When the indium-manganese pair (InGa–MnGa) in GaN (charge -1, spin 5/2, about Cs symmetry, nucleus: Ga with 4 N at 1.90 to 1.97 Å, 3.17 Å from the atom with the most spin) is calculated with DFT-HSE06 (remark: the isotropic part lacks core polarization), the smallest-magnitude principal value of the ⁶⁹Ga hyperfine tensor is 6.50 MHz, the intermediate-magnitude principal value of the ⁶⁹Ga hyperfine tensor is 7.20 MHz and the ⁶⁹Ga principal hyperfine coupling constant (largest in magnitude) is 8.71 MHz.